{"formula": "β-Si3N4(0001) surface terminated with 6.0 NH2 and 6.0 NH per nm²", "case": "band of the Si-Cl stretch of Cl bonded to Si (one mode per cell) at the reacting site after the step N-H* + SiMe3Cl → N-SiMe2Cl* + CH4, cell covering 1.5 square nanometres", "xc": "r²SCAN+rVV10", "remark": "such values missed their lab check in r2SCAN+rVV10; the product may have lower forms; less sure, as it couples to atoms that were held", "harmonic frequency [cm-1]": 458, "ν̃_harm with H replaced by ²H [cm-1]": 439}
{"formula": "4H-SiC", "case": "oxygen-sulfur pair (O(i)–S(C)), 4H polytype, charge 0, on the C site with 4 Si at 1.89 Å, atom: O with 3 Si at 1.74 to 1.77 Å, part of the defect", "xc": "HSE06 ΔSCF on r²SCAN geometries", "remark": "such values missed their lab check", "O 1s binding energy minus that of oxygen substituting for carbon in charge state +2 [eV]": -4.19}